{"formula": "an isolated pair of neutral Be and La atoms", "case": "lowest electronic state found", "xc": "scalar-relativistic r2SCAN", "highest occupied one-electron energy level at an internuclear separation of 1.5 Å [eV]": -3.17, "highest occupied one-electron energy level at an internuclear separation of 1.6 Å [eV]": -3.09, "highest occupied one-electron energy level at an internuclear separation of 1.8 Å [eV]": -3.50, "highest occupied one-electron energy level at an internuclear separation of 2 Å [eV]": -3.30, "highest occupied one-electron energy level at an internuclear separation of 2.2 Å [eV]": -3.25, "highest occupied one-electron energy level at an internuclear separation of 2.4 Å [eV]": -3.23}